Sc6PtTe2 (space group P31m), neutral Te vacancy, 27-atom cell
functional: HSE06 hybrid DFT
D(E) averaged from about 0.4 eV below to about 0.4 eV above EF: 0.789 states/eV per atom

LT-zirconium(IV) molybdate
functional: TM
remark: doubtful: it includes the strain energy of another functional's geometry
formation energy: -2.33 eV/atom

ilmenite-type sodium manganese trichloride, iron-for-manganese substitution (Fe_Mn), site fraction 1/6
functional: GGA-PBEsol
net spin magnetization integrated over the cell: 29 μ_B
largest single-site spin moment (m_max): 4.424 μ_B

Ca2CoNiN2 (space group P42/mnm)
functional: GGA-PBEsol
D(E) averaged from about 0.4 eV below to about 0.4 eV above EF: 0.467 states/eV per atom
spin polarization near the Fermi level: -1.17 %
largest single-site spin moment (m_max): 0.591 μ_B